DFT results

formula	space group	case	functional	remark	defect formation energy at mid-gap [eV]
calcium stannate	Pnma	chlorine dopant on an oxygen site (Cl_{O}), Wyckoff 4c, x = 0.46, y = 0.25, z = 0.6, in the chemical potential limit that most favors the defect	r²SCAN with HSE06 band edges	further charges may be stable	1.49
MgAl2SiN4	I-42m	silicon-on-aluminum antisite (Si_{Al}), under the most favorable growth conditions for the defect	r²SCAN with HSE06 band edges	-	-0.73
In2GaF5	C2/c	fluorine vacancy (V_{F}), Wyckoff site 8f, x = 0.06, y = 0.31, z = 0.16, optimal growth conditions for forming this defect	r²SCAN+rVV10 with HSE06 band edges	-	0.92
BaLa2Sc2O7	P42/mnm	fluorine dopant on an oxygen site (F_{O}), 8j position, fractional coordinates 0.3, 0.3, 0.29, at the defect's most favourable allowed chemical potentials	r²SCAN with HSE06 band edges	further charges may be stable	-1.08